With r²SCAN+rVV10, we obtain for a slab model of the orthorhombic Pca21 Hf0.5Zr0.5O2 (011) surface (free-standing, 8 cation layers) (polar axis c, Hf and Zr in alternate planes, with 3 × (O added as a peroxide) on each face per 37 Å² cell) (remark: not checked against measurements) a mid-film polar off-centering as a proportion of bulk, measured along the bulk off-centering direction of 58 %, a magnitude of the cation off-centring relative to the anions, parallel to the surface, at the centre of the film of 0.181 angstrom and a mid-film polar displacement δz (cations relative to anions, z toward the positive face) of 0.055 angstrom.
With r²SCAN+rVV10, we obtain for a free-standing (011) film of 8 cation layers cut from polar orthorhombic (Pca21) HfO2 (polar axis c, bare) (remark: not checked against measurements; it may have no barrier to the lower form; only metastable) a mid-film polar off-centering as a proportion of bulk, measured along the bulk off-centering direction of 50 %, a magnitude of the cation off-centring relative to the anions, parallel to the surface, at the centre of the film of 0.151 angstrom and a mid-film polar displacement δz (cations relative to anions, z toward the positive face) of 0.053 angstrom.
With r²SCAN+rVV10, we obtain for a slab model of the orthorhombic Pca21 ZrO2 (111) surface (free-standing, 6 cation layers) (polar axis c, with 1 × (OH⁻ added on the positive face and H⁺ added on the negative face) per 46 Å² cell) (remark: not checked against measurements) a mid-film polar off-centering as a proportion of bulk, measured along the bulk off-centering direction of 103 %, a magnitude of the cation off-centring relative to the anions, parallel to the surface, at the centre of the film of 0.237 angstrom and a mid-film polar displacement δz (cations relative to anions, z toward the positive face) of 0.181 angstrom.